At the PBEsol on HSE06 geometries level, a vacancy of O in rutile GeO2 (space group P42/mnm) (charge +1, spin 1/2, about C2v symmetry) (remark: this charge is never the stable one) shows a net spin magnetization summed over all Ge sites of 0.51 electrons and a net spin magnetization summed over all O sites of 0.49 electrons.
According to r²SCAN on HSE06 geometries, Ge on Si's site next to P on Si's site in α-quartz SiO2 (space group P3221) (charge 0, spin 1/2, about C1 symmetry) (remark: this charge is never the stable one) has a net spin magnetization summed over all Ge sites of 0.49 electrons, a net spin magnetization summed over all O sites of 0.49 electrons, a net spin magnetization summed over all P sites of 0.01 electrons and a net spin magnetization summed over all Si sites of 0.01 electrons.
According to PBEsol on HSE06 geometries, the (P_Si + v_Si) complex in zincblende SiGe (an ordered alloy, charge 0, spin 1/2, about C1 symmetry) (remark: the ground state is unsure) has a net spin magnetization summed over all Ge sites of 0.60 electrons, a net spin magnetization summed over all P sites of 0.00 electrons and a net spin magnetization summed over all Si sites of 0.40 electrons.
At the HSE level, the (Ge_Si + Zn_Si) complex in diamond cubic silicon (space group Fd3̄m) (charge 0, spin 1, about Cs symmetry) (remark: the ground state is unsure) shows a net spin magnetization summed over all Ge sites of 0.26 electrons, a net spin magnetization summed over all Si sites of 1.49 electrons and a net spin magnetization summed over all Zn sites of 0.25 electrons.